First-principles data

According to DFT (PBEsol), Ni2ScAl (Fm-3m) (r2SCAN structure) has a product ρλ of resistivity and mean free path (constant mean free path) of 8.92 ×10⁻¹⁶ Ω m².
At the DFT (r2SCAN) level, Nb (r2SCAN-relaxed structure) shows a product ρλ of resistivity and mean free path (constant mean free path) of 3.97 ×10⁻¹⁶ Ω m².
At the hybrid DFT (HSE06) level, Al₂CuIr (Cmme, no. 67) (geometry optimized at the r²SCAN level, axis convention a < c < b) shows a product ρλ of resistivity and mean free path (constant mean free path, along a) of 67.4 ×10⁻¹⁶ Ω m², a product ρλ of resistivity and mean free path (constant mean free path, along b) of 95.8 ×10⁻¹⁶ Ω m², a product ρλ of resistivity and mean free path (constant mean free path, along c) of 166 ×10⁻¹⁶ Ω m² and a product ρλ of resistivity and mean free path (constant mean free path, from the conductivity's mean over directions) of 95.8 ×10⁻¹⁶ Ω m².
At the LAK level, Cu₂Se₂Tl (I4/mmm, no. 139) (r2SCAN-relaxed structure) shows a product ρλ of resistivity and mean free path (constant mean free path, along a) of 17.4 ×10⁻¹⁶ Ω m², a product ρλ of resistivity and mean free path (constant mean free path, along c) of 70.7 ×10⁻¹⁶ Ω m² and a product ρλ of resistivity and mean free path (constant mean free path, from the conductivity's mean over directions) of 23.2 ×10⁻¹⁶ Ω m².
At the DFT (PBEsol) level, PRhZr (Pnma, no. 62) (r2SCAN-relaxed structure, b < a < c) shows a product ρλ of resistivity and mean free path (constant mean free path, along a) of 139 ×10⁻¹⁶ Ω m², a product ρλ of resistivity and mean free path (constant mean free path, along b) of 131 ×10⁻¹⁶ Ω m², a product ρλ of resistivity and mean free path (constant mean free path, along c) of 122 ×10⁻¹⁶ Ω m² and a product ρλ of resistivity and mean free path (constant mean free path, from the conductivity's mean over directions) of 130 ×10⁻¹⁶ Ω m².
According to r2SCAN + spin-orbit coupling, full-Heusler Ni₂SnTi (r2SCAN-relaxed structure) (remark: the lattice has imaginary phonons at 295 K in one or more functionals) has a product ρλ of resistivity and mean free path (constant mean free path) of 12.9 ×10⁻¹⁶ Ω m².
According to DFT (r2SCAN), ZrRe2 (P63/mmc) (r2SCAN structure) has a product ρλ of resistivity and mean free path (constant mean free path, along a) of 12.2 ×10⁻¹⁶ Ω m², a product ρλ of resistivity and mean free path (constant mean free path, along c) of 10.4 ×10⁻¹⁶ Ω m² and a product ρλ of resistivity and mean free path (constant mean free path, from the conductivity's mean over directions) of 11.6 ×10⁻¹⁶ Ω m².
According to hybrid DFT (HSE06), BaPdSb2 (Cmcm) (r2SCAN structure, axes a < c < b) (remark: without dispersion, so weakly bound layers or chains may lie too far apart) has a product ρλ of resistivity and mean free path (constant mean free path, along a) of 27.1 ×10⁻¹⁶ Ω m², a product ρλ of resistivity and mean free path (constant mean free path, along b) of 73.3 ×10⁻¹⁶ Ω m², a product ρλ of resistivity and mean free path (constant mean free path, along c) of 20.0 ×10⁻¹⁶ Ω m² and a product ρλ of resistivity and mean free path (constant mean free path, from the conductivity's mean over directions) of 29.8 ×10⁻¹⁶ Ω m².
At the TASK level, CHf₂Pb MAX phase (remark: not checked against measurements) shows a product ρλ of resistivity and mean free path (constant mean free path, along a) of 9.73 ×10⁻¹⁶ Ω m², a product ρλ of resistivity and mean free path (constant mean free path, along c) of 42.4 ×10⁻¹⁶ Ω m² and a product ρλ of resistivity and mean free path (constant mean free path, averaged over directions) of 13.1 ×10⁻¹⁶ Ω m².
At the hybrid DFT (HSE06) level, Ni2In3 (P-3m1) (r2SCAN structure) shows a product ρλ of resistivity and mean free path (constant mean free path, along a) of 12.1 ×10⁻¹⁶ Ω m², a product ρλ of resistivity and mean free path (constant mean free path, along c) of 17.7 ×10⁻¹⁶ Ω m² and a product ρλ of resistivity and mean free path (constant mean free path, from the conductivity's mean over directions) of 13.6 ×10⁻¹⁶ Ω m².
According to hybrid DFT (HSE06), AlMg₃Pt₂ (Fd3̄m, no. 227) (r2SCAN-relaxed structure) has a product ρλ of resistivity and mean free path (constant mean free path) of 18.3 ×10⁻¹⁶ Ω m².
At the DFT (r2SCAN) level, tetragonal Al₃Zr (r2SCAN-relaxed structure) shows a product ρλ of resistivity and mean free path (constant mean free path, along a) of 16.2 ×10⁻¹⁶ Ω m², a product ρλ of resistivity and mean free path (constant mean free path, along c) of 30.4 ×10⁻¹⁶ Ω m² and a product ρλ of resistivity and mean free path (constant mean free path, from the conductivity's mean over directions) of 19.2 ×10⁻¹⁶ Ω m².